DFT results

| Compound | Method | Remark | κ_AF at 300 K [W/mK] | Heat diffusivity at 300 K [mm²/s] |
|---|---|---|---|---|
| a-Ta2O5-ZrO2-SiO2 (42.9 mol% Ta2O5 and 11.4 mol% SiO2, balance ZrO2) | r2SCAN+rVV10 | a learned potential made the glass; this method failed its lab check; its conductivities tend to be low | 0.723 | 0.323 |
| a-Ge17Se38Te45 | r2SCAN+rVV10 | a learned potential made the glass; this method failed its lab check; its conductivities tend to be low | 0.122 | 0.102 |
| amorphous Zr61Si29Y10 oxide | r2SCAN+rVV10 | a learned potential made the glass; this method failed its lab check; its conductivities tend to be low | 0.853 | 0.376 |
| amorphous Al2O3-doped HfO2 (19.8 mol% Al2O3) | r2SCAN+rVV10 | a learned potential made the glass; this method failed its lab check; its conductivities tend to be low | 0.849 | 0.335 |
| a-SnO2-ZnO-In2O3-GeO2 (40.6 mol% ZnO, 6.2 mol% GeO2 and 4.2 mol% In2O3, balance SnO2) | r2SCAN+rVV10 | a learned potential made the glass; this method failed its lab check; its conductivities tend to be low | 0.804 | 0.315 |
| a-Sb11Se30Te59 | r2SCAN+rVV10 | a learned potential made the glass; this method failed its lab check; its conductivities tend to be low | 0.148 | 0.124 |
| a-Al2O3-GeO2-SrO (36.1 mol% Al2O3 and 15 mol% SrO, balance GeO2) | r2SCAN+rVV10 | a learned potential made the glass; this method failed its lab check; its conductivities tend to be low | 0.860 | 0.379 |
| a-Hf0.5La0.39Zr0.11OxNy (N/(N+O) = 0.13) | r2SCAN+rVV10 | a learned potential made the glass; this method failed its lab check; its conductivities tend to be low | 0.762 | 0.331 |
| a-Sb57Te43 | r2SCAN+rVV10 | a learned potential made the glass; this method failed its lab check; its conductivities tend to be low | 0.169 | 0.143 |
| a-HfO2-Nb2O5-WO3-ZrO2 (26.3 mol% WO3, 24 mol% ZrO2 and 14.3 mol% Nb2O5, balance HfO2) | r2SCAN+rVV10 | a learned potential made the glass; the cells have voids; this method failed its lab check; its conductivities tend to be low | 0.646 | 0.297 |
| a-HfO2-ZrO2-Al2O3 (26 mol% ZrO2 and 4.2 mol% Al2O3, balance HfO2) | r2SCAN+rVV10 | a learned potential made the glass; this method failed its lab check; its conductivities tend to be low | 0.889 | 0.346 |
| a-Zn0.65In0.35O1.175 | r2SCAN+rVV10 | a learned potential made the glass; this method failed its lab check; its conductivities tend to be low | 0.795 | 0.298 |
| a-Ta2O5-TiO2 (40 mol% TiO2, balance Ta2O5) | r2SCAN+rVV10 | a learned potential made the glass; this method failed its lab check; its conductivities tend to be low | 0.762 | 0.331 |
| a-Ge9Sb17Se74 | r2SCAN+rVV10 | a learned potential made the glass; this method failed its lab check; its conductivities tend to be low | 0.138 | 0.107 |
| amorphous Ge50Sb10Sn5Te35 | r2SCAN+rVV10 | a learned potential made the glass; this method failed its lab check; its conductivities tend to be low | 0.177 | 0.130 |
| a-SnO2-Ga2O3-ZnO (15.6 mol% Ga2O3 and 10.4 mol% ZnO, balance SnO2) | r2SCAN+rVV10 | a learned potential made the glass; this method failed its lab check; its conductivities tend to be low | 0.837 | 0.333 |